First-principles data

* Mg$_2$S$_3$O (space group No. 4): DFT (LDA) (remark: doubtful: it includes the strain energy of another functional's geometry) energy of mixing from MgO2 and MgS2 in the Pa-3 structure 41.06 meV/atom